{"formula": "Ba₁₂SrAg₆", "sg": "Im-3, No. 204", "xc": "r2SCAN", "magnetic moment [μB/atom]": 0.04}
{"formula": "Cs₂Ag₂Cd", "sg": "R-3m, No. 166", "xc": "r²SCAN+rVV10", "magnetic moment [μB/atom]": 0.06}